Simulation summary

When tetragonal Ga$_{2}$Se$_{2}$Te [I4$_{1}$md] (+0.75% biaxial strain in the (001) plane) is calculated with r2SCAN meta-GGA, the calculated direct gap E$_{g}$,dir is 2.218 eV.